Q: What does PBEsol give for an ordered alloy with Sc on 1 of 16 Ru sites in Ru (space group P63/mmc) (neutral Ru15Sc cell of symmetry P-6m2, in tension along [0001], other stresses relaxed) (remark: not checked against measurements; earlier instabilities weren't tested; the pure host has one before its peak)?
A: The ideal tensile strength (first peak of the true stress) is 33.9 GPa, the engineering tensile strain at the peak stress is 13.6 % and the change in the ideal tensile strength from the pure host's is -28.8 %.

Q: What does RPBE give for Sn (space group I41/amd) (white-tin-type structure, in tension along [110], other stresses relaxed) (remark: the same calculation in r2SCAN missed its lab check)?
A: The ideal tensile strength (first peak of the true stress) is 3.18 GPa.

Q: What does RPBE give for the Σ5 (310)[001] symmetric tilt grain boundary in bcc Mo (normal tensile loading at 0 K, zero lateral strain, bicrystal of 52 sites, 5.2 Å minimum width, 13 Å GB spacing, cutoff 520 eV) (remark: not checked against measurements; usually a few % past an instability)?
A: The ideal tensile strength (the highest normal stress) is 26.5 GPa.

Q: What does RPBE give for Ge (space group P6_3/mmc, no. 194) (hexagonal-diamond structure, in tension along [0001], other stresses relaxed) (remark: the same calculation in r2SCAN missed its lab check)?
A: The ideal tensile strength (first peak of the true stress) is 11.1 GPa.

Task: estimate the PBEsol result for fcc Cu with interstitial O at its Σ5 (210)[001] symmetric tilt grain boundary (GB coverage: 1 O/(0.14 nm²), loading: tension along the GB normal, T: 0 K, lateral lattice: fixed, bicrystal: 30 sites, min. width: 3.6 Å, GB spacing: 12 Å) (remark: not checked against measurements; less sure, as a step didn't converge; a rearranged structure's, as it gave way in part first, so it may depend much on the loading steps; usually a few % past an instability).
Answer: ideal tensile strength (the highest normal stress) 15.5 GPa

Q: What does RPBE give for Pb-substituted Σ7 (321)[-111] symmetric tilt GB of fcc Al (GB coverage: 1 Pb/(0.30 nm²), loading: tension along the GB normal, T: 0 K, lateral lattice: fixed, bicrystal: 52 sites, min. width: 4.9 Å, GB spacing: 14 Å) (remark: not checked against measurements; a rearranged structure's, as its atoms slid first; usually a few % past an instability)?
A: The ideal tensile strength (the highest normal stress) is 5.6 GPa.